First-principles data

tetragonal K$_{2}$InAlSe$_{4}$ (potassium indium aluminum selenide) [I$\bar{4}$] / r2SCAN meta-GGA / average volume per atom: 30.7 Å³ per atom
tetragonal TbMn$_{2}$Si$_{2}$ (terbium manganese silicide) [I4/mmm] / DFT (PBE) / average volume per atom: 15.8 Å³ per atom
monoclinic Cs$_{4}$Pu$_{3}$O$_{12}$ (cesium plutonium oxide) [C2/m] / r2SCAN meta-GGA / average volume per atom: 20.5 Å³ per atom
rhombohedral TiNi$_{2}$ZnSb$_{2}$ (titanium nickel zinc antimonide) [R3m] / r2SCAN meta-GGA / average volume per atom: 17.1 Å³ per atom
tetragonal ThCrP (thorium chromium phosphide) [P4/nmm] / r2SCAN meta-GGA / average volume per atom: 20.0 Å³ per atom
tetragonal CsAlI$_{4}$ (cesium aluminum iodide) [I4$_{1}$/a] / HSEsol / average volume per atom: 47.7 Å³ per atom
orthorhombic intermetallic Th$_{3}$NbInSn$_{4}$ [Cmcm] / r2SCAN meta-GGA / average volume per atom: 26.7 Å³ per atom
orthorhombic OsP$_{4}$Si$_{2}$ [Pmn2$_{1}$] / r2SCAN meta-GGA / average volume per atom: 16.6 Å³ per atom